Computed values

| crystal | space group | system | theory | remark | defect formation energy [eV] |
|---|---|---|---|---|---|
| monoclinic As₂Te₅ | C2/m | Teᵢ×, 35-atom supercell, Te-rich conditions | rVV10 | - | 1.62 |
| tetragonal Li₂BaSiTe₄ | I4̄2m | Li_Si×, pure-element reservoirs, 32-atom supercell | vdW-DF-cx | doubtful: it includes the strain energy of another functional's geometry | 1.53 |
| monoclinic Ga₃Al₄N₇ | C2/m | V_Al× (site 2 of 2), pure-element reservoirs, 42-atom supercell | r2SCAN+rVV10 | doubtful: it includes the strain energy of another functional's geometry | 7.80 |
| cubic YAg | Pm3̄m | Y_Ag×, 32-atom supercell, Ag-rich conditions | r²SCAN | - | 2.64 |
| tetragonal Ti₂Ni₂Ga | P4/mbm | Ti_Ga×, pure-element reservoirs, 30-atom supercell | rMS-RPBEl | doubtful: it includes the strain energy of another functional's geometry | 1.28 |
| monoclinic ordered Sn₀.₄₃₇₅Ge₀.₁₂₅Si₀.₄₃₇₅ | P2 | Sn_Ge×, pure-element reservoirs, 32-atom supercell | PET-OMat-S (machine-learned potential) | - | 0.08 |
| TaSn3S4Se4 | P2/m | neutral Se vacancy (next to 1 Sn and 2 Ta), 24-atom cell, from the pure elements | rVV10 | - | 1.16 |
| TiMn3 | P3m1 | neutral Mn vacancy (site 4 of 5), 36-atom cell, Mn-rich | vdW-DF2 | doubtful: it includes the strain energy of another functional's geometry | 1.09 |
| monoclinic Ga₄N₃As | Pm | V_N× (site 3 of 3), pure-element reservoirs, 32-atom supercell | HSE06 | doubtful: it includes the strain energy of another functional's geometry | 1.93 |
| tetragonal rubidium monouranate | I4/mmm | V_U×, pure-element reservoirs, 35-atom supercell | r²SCAN | doubtful: it includes the strain energy of another functional's geometry | 21.45 |
| tetragonal Cs₂PbCl₂At₂ | I4/mmm | Cl_At×, pure-element reservoirs, 35-atom supercell | r2SCAN+rVV10 | doubtful: it includes the strain energy of another functional's geometry | -0.71 |
| Mo4C3Si | Pmm2 | neutral Si-on-C antisite (site 3 of 3), 32-atom cell, from the pure elements | r²SCAN | - | 0.54 |